GGA-PBEsol gives Cs2LiGaH4F2 [C2/m] (+2% uniaxial strain along [001]) a largest H–ligand distance in the first coordination shell of 1.725 Å and a mean strain normal to the load axis of -0.150 %.

MACE-MPA-0 (machine-learned potential) predicts that GaB2P3 [P3m1, trigonal] has a minimum optical phonon frequency ω_min at the Γ point (imaginary modes negative) of 45.88 1/cm.